DFT results

SevenNet-0 (machine-learned potential) predicts that AlNiSc2 in P4/mmm, No. 123 has a bulk modulus of 71 GPa.
DFT (PBEsol) predicts that the GaAuZr (110) surface in F-43m, No. 216 (17.6 Å slab) has a calculated band gap of 0.00 eV.
DFT (PBEsol) predicts that Au substituting for Ni (next to 3 Al, 7 Ni and 2 Zn) in Ni4ZnAl in C2/m (1 in 24) has a density of states within about 0.4 eV of the Fermi level of 1.023 states/eV per atom.
r2SCAN meta-GGA predicts that a (010) film of Sn2Ir2Ba (thickness ≈ 12 Å, indices referred to the ordered cell, Pb substituted for the outermost Sn) has a work function of 3.73 eV.
DFT (PBEsol) gives the Ge_As defect in MgNaAsO4 in I-4, No. 82 (1 out of 5) a calculated widest gap near the Fermi level of 3.574 eV and a calculated gap between filled and empty levels of 0.000 eV.
r2SCAN meta-GGA predicts that the Co2Sc5 (001) surface in C2/c, No. 15 (15.8 Å slab) has a work function of 3.36 eV.
BLYP gives the Pt_Pd defect in delafossite CoPdO2 (x_Pt = 14.3%) a density of states within about 0.4 eV of the Fermi level of 0.311 states/eV per atom.
vdW-DF3-opt2 gives the neutral Ca_Mg defect in Ca2MgSbBi in Cmc21, No. 36 (30-atom supercell, elemental reference states) (remark: doubtful: it includes the strain energy of another functional's geometry) a defect formation energy of -0.32 eV.
HSE06 hybrid DFT gives MgLi2SiSeS3 in Cm an energy of formation of -1.22 eV per atom.
OFR2 gives the Zn3Pd (111) surface in Pm-3m, No. 221 (8.8 Å slab) a work function of 4.56 eV.
PET-OMat-S (machine-learned potential) predicts that RuZr5HfS in P1, No. 1 has an energy of formation of -0.46 eV per atom.
HSE06 hybrid DFT predicts that Hf2ZrPd9 in P4/mmm (remark: doubtful: the average over energy may be far from the value at the Fermi level itself, and can even change the other way) has a density of states within about 0.4 eV of the Fermi level of 0.347 states/eV per atom.
r2SCAN meta-GGA gives CuCo in P3m1, No. 156 a lattice constant a of 2.497 Å and a lattice constant c of 16.46 Å.
DFT (PBEsol) gives the Sn_Zn defect (site 1 of 3) in Ga3InZn4Ca2 in C222, No. 21 (1 out of 12) a density of states within about 0.4 eV of the Fermi level of 0.301 states/eV per atom.
rev-vdW-DF2 predicts that the ThCr2Si2-type Ru2BaAs2 (101) surface in I4/mmm, No. 139 (11.8 Å slab) has a density of states within about 0.2 eV of the Fermi level of 0.702 states/eV per atom.
SCAN predicts that a sheet of TaO2I in Cmcm, No. 63 (layer count 2) has an ionization potential of 5.77 eV.